HSE06 run on Hf3 Ru4 Zn1 (R-3m, rhombohedral) finished: mean atomic volume = 15.9 Å3/atom
r2SCAN+D3(BJ) run on Bi2 Sb2 Sc2 Se9 (Cm, monoclinic) (remark: doubtful) finished: average electron effective mass = 0.87 m0
SevenNet-0+D3(BJ) (machine-learned potential) run on Mo3 S4 Te4 W1 (P-6m2, hexagonal) (remark: without LO-TO splitting) finished: top zone-centre optical mode = 447 1/cm
PBEsol run on Ca2 Ga3 Hg4 Mg1 (P-4m2, tetragonal) finished: E_f = -0.37 eV per atom